DFT results

Crystal; Symmetry; Case; Method; Remark; Result
CoGe (cobalt germanide); Pnma, no. 62; T = 600 K; r²SCAN; -; "lattice thermal conductivity 7.8 W/(m K); isotopically pure lattice thermal conductivity 8.0 W/(m K); lattice thermal conductivity in 100 nm grains 6.1 W/(m K); lattice thermal diffusivity 2.5 mm²/s; isochoric heat capacity 3.10 MJ/(m³ K); heat capacity weighted anharmonic linewidth percent of frequency 1.2"
Y2CF2; P-3m1, no. 164; T = 600 K; r²SCAN; -; "lattice thermal conductivity 3.7 W/(m K); isotopically pure lattice thermal conductivity 3.7 W/(m K); lattice thermal conductivity in 100 nm grains 3.1 W/(m K); lattice thermal diffusivity 1.4 mm²/s; isochoric heat capacity 2.70 MJ/(m³ K); heat capacity weighted anharmonic linewidth percent of frequency 5.2"
CaSnN2 (calcium tin nitride); R-3m, no. 166; T = 600 K; r²SCAN; -; "lattice thermal conductivity 7.6 W/(m K); isotopically pure lattice thermal conductivity 7.7 W/(m K); lattice thermal conductivity in 100 nm grains 5.8 W/(m K); lattice thermal diffusivity 2.5 mm²/s; isochoric heat capacity 2.98 MJ/(m³ K); heat capacity weighted anharmonic linewidth percent of frequency 4.0"
YFeTeO6; P-31c, no. 163; T = 600 K; r2SCAN+U; -; "lattice thermal conductivity (a) 5.0 W/(m K); lattice thermal conductivity (b) 5.0 W/(m K); lattice thermal conductivity (c) 4.1 W/(m K)"
Cu2MnSnSe2S2; C2, no. 5; T = 300 K; r²SCAN; -; "lattice thermal conductivity (a) 4.7 W/(m K); lattice thermal conductivity (b) 4.7 W/(m K); lattice thermal conductivity (c) 5.0 W/(m K)"
K2CuNbS4; Fddd; at 300 K; r2SCAN+rVV10; -; "lattice thermal conductivity 0.91 W/(m K); isotopically pure lattice thermal conductivity 0.92 W/(m K); lattice thermal conductivity in 100 nm grains 0.81 W/(m K); lattice thermal diffusivity 0.61 mm²/s; isochoric heat capacity 1.48 MJ/(m³ K); heat capacity weighted anharmonic linewidth percent of frequency 5.0"
chalcopyrite BeSiAs2; -; T = 600 K; r²SCAN; -; "lattice thermal conductivity (a) 49 W/(m K); lattice thermal conductivity (b) 49 W/(m K); lattice thermal conductivity (c) 49 W/(m K)"
Na2ZnSi2O6; Fdd2, no. 43; T = 300 K; r²SCAN; -; "lattice thermal conductivity (a) 2.7 W/(m K); lattice thermal conductivity (b) 2.6 W/(m K); lattice thermal conductivity (c) 2.5 W/(m K)"
ZrSi2 (zirconium silicide); Cmcm, no. 63; T = 600 K; r²SCAN; "metallic, and in good metals electrons carry most of the heat; by r2SCAN, their part is 43 W/(m K) at 300 K; the lattice part leaves out scattering by electrons, so may be too high"; "lattice thermal conductivity (a) 12 W/(m K); lattice thermal conductivity (b) 6.4 W/(m K); lattice thermal conductivity (c) 14 W/(m K)"
2H delafossite CuCrO2; -; T = 600 K; r2SCAN+U; -; "lattice thermal conductivity 28 W/(m K); isotopically pure lattice thermal conductivity 28 W/(m K); lattice thermal conductivity in 100 nm grains 16 W/(m K); lattice thermal diffusivity 7.9 mm²/s; isochoric heat capacity 3.50 MJ/(m³ K); heat capacity weighted anharmonic linewidth percent of frequency 2.4"
CrTiMoO6 (chromium titanium molybdenum oxide); P4_2nm, no. 102; T = 300 K; r2SCAN+U; -; "lattice thermal conductivity 6.4 W/(m K); isotopically pure lattice thermal conductivity 6.4 W/(m K); lattice thermal conductivity in 100 nm grains 4.5 W/(m K); lattice thermal diffusivity 2.2 mm²/s; isochoric heat capacity 2.89 MJ/(m³ K); heat capacity weighted anharmonic linewidth percent of frequency 4.0"
Ga7AlAs8 (gallium aluminum arsenide); F-43m, no. 216; T = 600 K; r²SCAN; -; "lattice thermal conductivity 15 W/(m K); isotopically pure lattice thermal conductivity 15 W/(m K); lattice thermal conductivity in 100 nm grains 7.2 W/(m K); lattice thermal diffusivity 8.4 mm²/s; isochoric heat capacity 1.78 MJ/(m³ K); heat capacity weighted anharmonic linewidth percent of frequency 1.0"
MAB phase Mn2AlB2; Cmmm, no. 65; T = 600 K; r²SCAN; "metallic, and in good metals electrons carry most of the heat; the lattice part leaves out scattering by electrons, so may be too high"; "lattice thermal conductivity 15 W/(m K); isotopically pure lattice thermal conductivity 15 W/(m K); lattice thermal conductivity in 100 nm grains 11 W/(m K); lattice thermal diffusivity 3.8 mm²/s; isochoric heat capacity 3.95 MJ/(m³ K); heat capacity weighted anharmonic linewidth percent of frequency 1.4"
Sr3TiGe2O9; P-3m1, no. 164; T = 600 K; r²SCAN; -; "lattice thermal conductivity (a) 4.6 W/(m K); lattice thermal conductivity (b) 4.6 W/(m K); lattice thermal conductivity (c) 4.3 W/(m K)"
Sr3TeSe2; P-3m1, no. 164; T = 600 K; r2SCAN+rVV10; -; "lattice thermal conductivity (a) 3.6 W/(m K); lattice thermal conductivity (b) 3.6 W/(m K); lattice thermal conductivity (c) 3.7 W/(m K)"
MnAl2Te4; I-42m; at 600 K; r2SCAN+rVV10; -; "lattice thermal conductivity 3.0 W/(m K); isotopically pure lattice thermal conductivity 3.0 W/(m K); lattice thermal conductivity in 100 nm grains 2.1 W/(m K); lattice thermal diffusivity 2.3 mm²/s; isochoric heat capacity 1.30 MJ/(m³ K); heat capacity weighted anharmonic linewidth percent of frequency 2.0"
MgZn2O3; Cc; at 600 K; r²SCAN; -; "lattice thermal conductivity (a) 12 W/(m K); lattice thermal conductivity (b) 10 W/(m K); lattice thermal conductivity (c) 12 W/(m K)"
ScAl(BO3)2; R-3; at 600 K; r²SCAN; -; "lattice thermal conductivity (a) 11 W/(m K); lattice thermal conductivity (b) 11 W/(m K); lattice thermal conductivity (c) 9.1 W/(m K)"
PbO2 (lead oxide); I4_1/amd, no. 141; T = 300 K; r²SCAN; -; "lattice thermal conductivity 4.6 W/(m K); isotopically pure lattice thermal conductivity 4.6 W/(m K); lattice thermal conductivity in 100 nm grains 3.9 W/(m K); lattice thermal diffusivity 2.2 mm²/s; isochoric heat capacity 2.12 MJ/(m³ K); heat capacity weighted anharmonic linewidth percent of frequency 3.6"
betaII-Li3VO4; -; T = 600 K; r²SCAN; -; "lattice thermal conductivity 7.3 W/(m K); isotopically pure lattice thermal conductivity 7.3 W/(m K); lattice thermal conductivity in 100 nm grains 5.9 W/(m K); lattice thermal diffusivity 2.0 mm²/s; isochoric heat capacity 3.57 MJ/(m³ K); heat capacity weighted anharmonic linewidth percent of frequency 3.9"
Li3AlF6; Pna21; at 300 K; r²SCAN; -; "lattice thermal conductivity 2.5 W/(m K); isotopically pure lattice thermal conductivity 2.5 W/(m K); lattice thermal conductivity in 100 nm grains 2.3 W/(m K); lattice thermal diffusivity 0.73 mm²/s; isochoric heat capacity 3.45 MJ/(m³ K); heat capacity weighted anharmonic linewidth percent of frequency 5.3"
Ga2AlTe3 (gallium aluminum telluride); C2/m, no. 12; T = 300 K; r2SCAN+rVV10; -; "lattice thermal conductivity 5.3 W/(m K); isotopically pure lattice thermal conductivity 5.5 W/(m K); lattice thermal conductivity in 100 nm grains 3.0 W/(m K); lattice thermal diffusivity 4.2 mm²/s; isochoric heat capacity 1.27 MJ/(m³ K); heat capacity weighted anharmonic linewidth percent of frequency 0.87"
CsPd2F5; Imma; at 300 K; r²SCAN; -; "lattice thermal conductivity 1.3 W/(m K); isotopically pure lattice thermal conductivity 1.3 W/(m K); lattice thermal conductivity in 100 nm grains 1.1 W/(m K); lattice thermal diffusivity 0.60 mm²/s; isochoric heat capacity 2.12 MJ/(m³ K); heat capacity weighted anharmonic linewidth percent of frequency 5.4"
Sr3CaS4; P4/mmm; at 300 K; r2SCAN+rVV10; -; "lattice thermal conductivity (a) 10 W/(m K); lattice thermal conductivity (b) 10 W/(m K); lattice thermal conductivity (c) 7.1 W/(m K)"